| Formula | Symmetry | Case | experiment | Functional | Remark | Result |
|---|---|---|---|---|---|---|
| freestanding (110)-oriented monoclinic Hf0.5Zr0.5O2 (P21/c) thin film with a thickness of 3 cation layers | - | bare, with alternating planes of hafnium and zirconium | - | one-shot HSE06 on r2SCAN+rVV10 orbitals and geometries | not checked against measurements; it may have no barrier to the lower form; only metastable | surface energy per unit area (mean of both faces) 1.79 J/m²; energy difference E − E_m (m: bulk monoclinic P21/c phase) 1424.7 meV per cation |
| free-standing ZrO2 slab (parent phase: antipolar orthorhombic Pbca, orientation: (001), cation layers: 6) | - | orientation referred to a 10.1 Å × 5.3 Å × 5.1 Å cell, in-plane strain ε_xx = ε_yy = +1.5%, uncovered faces | - | r2SCAN+rVV10 | not checked against measurements | surface energy per unit area (mean of both faces, relative to the equally strained crystal) 1.97 J/m²; energy above the unstrained bulk P21/c phase 601.5 meV per cation; bulk energy change from the unstrained monoclinic (P21/c) phase to the parent crystal at the slab's strain 43.2 meV per cation; abs. face-to-face vacuum-level offset 0.00 eV |
| slab model of the tetragonal HfO2 (101) surface (P42/nmc, free-standing, 8 cation layers) | - | indexing cell: 3.6 × 3.6 × 5.2 Å, adsorbates: none | - | PBEsol on r2SCAN+rVV10 geometries | not checked against measurements | surface energy per unit area (mean of both faces) 1.24 J/m²; energy difference E − E_m (m: bulk monoclinic P21/c phase) 351.3 meV per cation; energy of the uncleaved crystal above the bulk monoclinic phase (space group P21/c) 134.8 meV per cation; abs. face-to-face vacuum-level offset 0.00 eV |
| a free-standing (110) film of 4 cation layers cut from rutile (P42/mnm) TiO2 | - | bare | - | PBEsol on r2SCAN+rVV10 geometries | not checked against measurements | surface energy per unit area (mean of both faces) 0.52 J/m²; abs. face-to-face vacuum-level offset 0.00 eV |
| VSi2(10-12) surface | P6_222 | outer planes as cut: V/VSi/Si/Si2 at depths of 0.0/0.4/0.8/1.2 Å | - | optB88-vdW//rev-vdW-DF2 | not checked against measurements | surface energy per unit area (at mid-range chemical potentials) 2.69 J/m² |
| CuAl | C2/m | (100) surface, outer planes as cut: Cu/AlCu/Cu/Al at depths of 0.0/1.1/2.2/2.3 Å, axes: 12.1 × 4.1 × 6.9 Å | - | r2SCAN+rVV10//rev-vdW-DF2 | not checked against measurements | surface energy per unit area (at mid-range chemical potentials) 2.43 J/m² |
| CoSi(110) surface | P2_13 | outer planes as cut: CoSi/Si/Si/CoSi at depths of 0.0/0.6/1.0/1.6 Å | - | RPBE//rev-vdW-DF2 | not checked against measurements | surface energy per unit area (at mid-range chemical potentials) 2.10 J/m² |
| Ru(11-26) surface | P6_3/mmc | unreconstructed (0001) vicinal | - | RPBE on rescaled PBEsol geometries | not checked against measurements | surface energy per unit area 2.89 J/m² |
| isolated MgO(100) slab of 8 cation planes built from the B1 (Fm-3m) phase | - | 2×2 surface unit cell, area 35 Å², HF adsorbed on both sides, 2 on each | - | r2SCAN+rVV10 | not checked against measurements | surface energy per unit area (mean of both faces, relative to the crystal and free HF at 0 K) -0.01 J/m²; energy relative to the bulk rock salt (Fm-3m) phase and free HF at 0 K -1.5 meV per cation; average adsorption energy E_ads per HF molecule, referenced to the clean slab (negative if favourable) -1.417 eV |
| unsupported slab model of β-Ga2O3(001) built from 6 cation layers of the C2/m crystal | - | indexed to lattice parameters 12.2, 3.0 and 5.8 Å, clean slab with relaxed in-plane lattice vectors, areas of the bulk-truncated slab | - | PBEsol on r2SCAN+rVV10 geometries | not checked against measurements | surface energy per unit area (mean of both faces) 1.41 J/m²; energy relative to the bulk β (C2/m) phase 272.6 meV per cation; abs. face-to-face vacuum-level offset 0.00 eV |
| free-standing SnO2 in the rutile structure (P42/mnm, (110) slab, thickness = 4 cation layers) | - | 2×1 cell, with 2 × (O replaced by 2 F) on each face per 43 Å² cell | - | r2SCAN on r2SCAN+rVV10 geometries | not checked against measurements | surface energy per unit area (mean of both faces, relative to the crystal and free HF and H2O at 0 K) -0.10 J/m²; energy relative to the bulk rutile (P42/mnm) phase and free HF and H2O at 0 K -32.1 meV per cation; total-energy change per oxygen atom of the bare film replaced by 2 F, with uptake of HF and release of H2O (exothermic if negative) -1.877 eV; abs. face-to-face vacuum-level offset 0.00 eV |
| Mo(320) surface | Im-3m | unreconstructed (110) vicinal | Mo (Im-3m): mean surface energy 1.96 J/m² (solid-vapor, at the melting point) | PBEsol | not checked against measurements | surface energy per unit area 3.38 J/m² |
| Al3Nb(100) surface | I4/mmm | axes: 3.8 × 3.8 × 8.6 Å | - | RPBE//rev-vdW-DF2 | not checked against measurements | surface energy per unit area 1.86 J/m² |